First-principles data

DFT-r2SCAN run on Cs2NbBr2I4 in I4/mmm, iron incorporated on the niobium sublattice, 1 in 4 finished: lattice parameter along the a axis = 8.268 angstrom, lattice constant c = 11.05 angstrom, ⟨d⟩ from the doped site to its 6 NNs = 2.738 angstrom, change in average atomic volume = 0.575 %
DFT (LDA) run on La3P2S in P-3m1, neutral phosphorus-on-sulfur antisite defect, 54-atom cell finished: electronic DOS in a window of about ±0.4 eV centered on the Fermi energy = 0.262 states/eV per atom
DFT-PBEsol run on Sr2CeIrO6 in P21/c, neutral Ce vacancy, 40-atom cell (remark: doubtful) finished: mean outward relaxation of the nearest neighbours around the defect = 0.122 angstrom, largest displacement of a host atom = 0.413 angstrom
DFT-PBEsol run on Li2BrI in I-42d finished: E_form = -1.51 eV atom⁻¹
DFT-HSE06 run on LaNiAl4Ge2 in R-3m, neutral vacant germanium site, 32-atom cell, from the pure elements (remark: doubtful: it includes the strain energy of another functional's geometry) finished: ΔEf = 2.11 eV
optB88-vdW run on Pt3TeSSe4 in P3m1, bismuth incorporated on the selenium sublattice (site 4 of 4), 1 in 16 (remark: doubtful: it includes the strain energy of another functional's geometry) finished: ΔE_sub = 0.46 eV
DFT-HSE06 run on ZrPd5In4(110) slab in P4/mmm, 4.7 Å film (remark: doubtful: it includes the strain energy of another functional's geometry) finished: surface formation energy = 0.95 J/m²
DFT-HSE06 run on MgZr3N in Pmmm, neutral interstitial oxygen, 30-atom cell finished: electronic DOS in a window of about ±0.4 eV centered on the Fermi energy = 0.435 states/eV per atom